| compound | space group | system | method | remark | result |
|---|---|---|---|---|---|
| silicon (001) (clean, 2x1 reconstruction) | - | band of the rock of SiH3 bonded to Sn (2 modes per cell) at the reacting site after the step SiH4(g) → SiH3* + H* (at the two atoms of one dimer (bare Si and bare Sn)), cell area 2.4 nm² | r²SCAN+rVV10 | the product may have lower forms | intensity-weighted average harmonic wavenumber 477 1/cm; harmonic frequency with H replaced by D 354 1/cm |
| bare monoclinic HfO2(-111) | - | gain peak (mostly the C-H stretch of CH3 bonded to N; the higher in wavenumber of 2 such) in the infrared difference spectrum (after less before, reacting groups only, field normal to the surface, 20 cm-1 line width) of the step SiMe3(NMe2) → SiMe3* + NMe2*, 1.3 nm² cell | r²SCAN+rVV10 | such values missed their lab check in r2SCAN+rVV10; the product may have lower forms | harmonic normal-mode frequency 3002 1/cm |
| α-cristobalite SiO2(101) with 4.9 single silanols per nm² | - | band of the skeletal bend at Zr bonded to three Cl and two O (mixed with the torsion of OH bonded to Si; Hf-O stretch of OH bonded to Hf and Zr; one mode per cell) at the reacting site after the step Hf-O-H* + ZrCl4 → Hf-O-ZrCl3* + HCl (earlier: HfCl4 binds at O-H and loses Cl as HCl, then H2O replaces the grafted group's Cl with OH, releasing HCl (three times)), 1.6 nm² cell | r²SCAN+rVV10 | such values missed their lab check in r2SCAN+rVV10; the product may have lower forms | harmonic normal-mode frequency 534 1/cm |
| hydroxylated α-Al₂O₃(0001) slab bearing 15.3 bridging OH per square nanometer of surface | - | band of the Al-O stretch of OH bonded to two Al (mixed with the motion of the slab's own bonds; 2 modes per cell) at the reacting site after the step O-H* + O-HfCl3* → (O)2HfCl2* + HCl (earlier: HfCl4 binds at O-H and loses Cl as HCl), cell area 1.4 nm² | rev-vdW-DF2 | such values missed their lab check in r2SCAN+rVV10; the product may have lower forms; less sure, as it couples to atoms that were held | intensity-weighted average harmonic wavenumber 653 1/cm |
| Ge(100)-(2×1):H with one H bonded to each Ge of every dimer | - | band of the Ge-H stretch of GeH bonded to three Ge (3 modes per cell) at the reacting site after the step Ge-H* + Hf(NMe2)4 → Ge-Hf(NMe2)3* + HNMe2, cell area 1.3 nm² | r²SCAN+rVV10 | the product may have lower forms | intensity-weighted average harmonic wavenumber 2027 1/cm; band position with Morse anharmonic correction 1944 1/cm; harmonic frequency with H replaced by D 1443 1/cm |
| NH₂/NH-terminated β-Si₃N₄(0001) (6.0 NH₂ nm⁻², 6.0 NH nm⁻²) | - | band of the wag of SiH2 bonded to I and N (one mode per cell) at the reacting site after the step N-H* + SiH2I2 → N-SiH2I* + HI, cell area 1.5 nm² | DFT (PBEsol) | such values missed their lab check in r2SCAN+rVV10; the product may have lower forms | harmonic normal-mode frequency 816 1/cm |
| monoclinic ZrO2 | P21/c | vacancy of Zr next to interstitial H, charge -3, C1 symmetry, local vibrational mode: the 2nd highest of 2, a bend or wag of H across its bond to O | PBEsol at r²SCAN's lattice | the structure may be metastable in r2SCAN | mode frequency (harmonic) 992 1/cm |
| wurtzite GaN | - | Nᵢ-Nᵢ pair, charge +2, Cs symmetry, local vibrational mode: the highest of 8 found about its light atoms, shared by the defect's N and N | r2SCAN meta-GGA | the defect has a further local mode, which wasn't calculated | mode frequency (harmonic) 1387 1/cm; vibrational frequency in the harmonic approximation with both defect N atoms labeled as ¹⁵N rather than ¹⁴N 1343 1/cm; ω_harm (¹⁴N → ¹⁵N at an N 1.34 Å from the defect N) 1385 1/cm |
| 4H-SiC | - | S(C)-N(C) pair, 4H polytype, charge +1, Cs symmetry, local vibrational mode: the 2nd highest of 2, in a phonon gap | HSE06 at r²SCAN's lattice | its lab check passed, but had no case like this | harmonic wavenumber for a supercell of 96 lattice sites with single-k-point sampling 654 1/cm |